{"formula": "molybdenum monocarbide", "sg": "P-6m2, hexagonal", "case": "Ge on the Mo site", "xc": "RPBE on r²SCAN geometries", "remark": "not checked against measurements", "dissolution energy of Ge with elemental bulk Ge and Mo as reference states [eV]": 4.95}
{"formula": "Ta4N5", "sg": "I4/m, tetragonal", "case": "Bi at an interstitial site", "xc": "r2SCAN", "remark": "not checked against measurements; it pushes an atom of Ta off its site", "dissolution energy of Bi, referenced to bulk Bi [eV]": 7.89}
{"formula": "Ta2N", "sg": "P-31m", "case": "Bi on Ta's site, rich limits set by the pure elements or spontaneous vacancies, ignoring other compounds", "xc": "optB86b-vdW on r²SCAN geometries", "remark": "not checked against measurements", "defect formation energy of dissolved Bi, Ta-rich chemical potentials, bulk Bi reference [eV]": 5.32, "defect formation energy of dissolved Bi, N-rich chemical potentials, bulk Bi reference [eV]": 3.78}
{"formula": "ZrN", "sg": "Fm-3m", "case": "interstitial He, most stable site, He next to 4 N and 4 Zr, He taken from He gas", "xc": "PBEsol on rescaled r²SCAN geometries", "remark": "not checked against measurements", "heat of solution without zero-point correction [eV]": 3.96, "zero-point-corrected dissolution energy (zero-point term from r²SCAN) [eV]": 4.10}
{"formula": "extra tungsten atom in fluorosilicate glass (SiOF) with F content of 7%", "case": "charge q = +2, E_F − E_VBM = E_g/2, mean of the per-cell minimum-energy sites", "xc": "r²SCAN+rVV10 on r²SCAN geometries", "remark": "not checked against measurements; the glass is a bond-switching model", "E_sol (ref. bulk W) [eV]": 7.07, "insertion energy relative to an isolated W atom [eV]": -1.28}
{"formula": "VN", "sg": "P-6m2", "case": "Be on V's site", "xc": "r2SCAN", "remark": "not checked against measurements; a structure wasn't relaxed in its final electronic state", "dissolution energy of Be with elemental bulk Be and V as reference states [eV]": 3.57}
{"formula": "titanium", "sg": "P63/mmc, hexagonal", "case": "substitutional Bi", "xc": "optB86b-vdW on r²SCAN geometries", "remark": "not checked against measurements", "dissolution energy of Bi, referenced to bulk Bi [eV]": -0.13}
{"formula": "tantalum diboride", "sg": "P6/mmm, hexagonal", "case": "Mn on the B site", "xc": "r2SCAN", "remark": "not checked against measurements; the ideal crystal is unstable in this method", "dissolution energy of Mn with elemental bulk Mn and B as reference states [eV]": 1.52}